Computed values

- a-InGaZnO4 (cooling rate 3 K/ps), Ga atom (bonded to 4 O; 3.73 Å from the defect) at an O vacancy (charge +2; the missing O was bonded to 1 In, 1 Ga and 2 Zn; nearest metals Zn at 2.1 Å, In at 2.2 Å, Zn at 2.3 Å, Ga at 2.6 Å and Ga at 3.6 Å): LAK on r2SCAN geometries (remark: such values missed their lab check; a learned potential made the glass; includes a lasting rearrangement of the glass) nuclear quadrupole coupling constant C_Q of ⁷¹Ga 19.1 MHz